DFT results

Q: What does rVV10 give for monoclinic C14H18Ag2Cl4N2 (space group C2/m) (+3% (001) biaxial strain)?
A: The calculated electronic band gap is 0.47 eV.